* orthorhombic Na$_{2}$FeS$_{2}$ in Ibam, no. 72: r2SCAN mean Bader charge on sodium atoms 0.85 e, mean Bader charge on iron atoms 0.92 e, mean Bader charge on sulfur atoms -1.32 e
* cubic Ba$_{2}$TbSbO$_{6}$ in Fm$\bar{3}$m, no. 225: r2SCAN mean Bader charge on barium atoms 1.59 e, mean Bader charge on terbium atoms 2.17 e, mean Bader charge on antimony atoms 3.05 e, mean Bader charge on oxygen atoms -1.40 e
* Na3Y3ZrS8 in R-3m: r2SCAN mean Bader charge on sodium atoms 0.87 e, mean Bader charge on yttrium atoms 2.03 e, mean Bader charge on zirconium atoms 2.24 e, mean Bader charge on sulfur atoms -1.37 e
* triclinic CuFeBr$_{3}$Cl in P1, no. 1: r2SCAN+U+rVV10 mean Bader charge on copper atoms 0.65 e, mean Bader charge on iron atoms 1.42 e, mean Bader charge on bromine atoms -0.49 e, mean Bader charge on chlorine atoms -0.59 e
* Dy2NiAs2 in P63/mmc: r2SCAN mean Bader charge on dysprosium atoms 1.69 e, mean Bader charge on nickel atoms -0.43 e, mean Bader charge on arsenic atoms -1.47 e
* monoclinic Ba$_{2}$Al$_{2}$Ge$_{3}$ in C2/m, no. 12: r2SCAN mean Bader charge on barium atoms 1.24 e, mean Bader charge on aluminum atoms 1.50 e, mean Bader charge on germanium atoms -1.83 e
* monoclinic Ag$_{3}$ReCl$_{7}$ in Cm, no. 8: r2SCAN+rVV10 mean Bader charge on silver atoms 0.60 e, mean Bader charge on rhenium atoms 1.81 e, mean Bader charge on chlorine atoms -0.52 e
* ErCu2Si2 in I4/mmm: r2SCAN mean Bader charge on erbium atoms 1.63 e, mean Bader charge on copper atoms -0.32 e, mean Bader charge on silicon atoms -0.49 e
* orthorhombic Hf$_{2}$Ni$_{3}$Si$_{4}$ in Cmce, no. 64: r2SCAN mean Bader charge on hafnium atoms 1.55 e, mean Bader charge on nickel atoms -0.73 e, mean Bader charge on silicon atoms -0.22 e
* tetragonal Zr$_{5}$ZnSb$_{2}$ in I4/mcm, no. 140: r2SCAN mean Bader charge on zirconium atoms 0.98 e, mean Bader charge on zinc atoms -1.40 e, mean Bader charge on antimony atoms -1.75 e
* PdAuGa4 in I41/amd: r2SCAN mean Bader charge on palladium atoms -0.96 e, mean Bader charge on gold atoms -1.13 e, mean Bader charge on gallium atoms 0.52 e
* monoclinic TiNb$_{3}$In in C2/m, no. 12: r2SCAN mean Bader charge on titanium atoms 0.91 e, mean Bader charge on niobium atoms -0.10 e, mean Bader charge on indium atoms -0.61 e
* orthorhombic Ca$_{3}$PdAs$_{2}$ in Pnma, no. 62: r2SCAN mean Bader charge on calcium atoms 1.39 e, mean Bader charge on palladium atoms -0.85 e, mean Bader charge on arsenic atoms -1.67 e
* monoclinic CaCoO$_{3}$ in P2$_{1}$/m, no. 11: r2SCAN+U mean Bader charge on calcium atoms 1.57 e, mean Bader charge on cobalt atoms 1.65 e, mean Bader charge on oxygen atoms -1.07 e
* L21 ScPd$_{2}$In: r2SCAN mean Bader charge on scandium atoms 1.64 e, mean Bader charge on palladium atoms -0.99 e, mean Bader charge on indium atoms 0.33 e
* Ba3MgAg2 in P4/mmm: r2SCAN mean Bader charge on barium atoms 1.05 e, mean Bader charge on magnesium atoms -0.80 e, mean Bader charge on silver atoms -1.18 e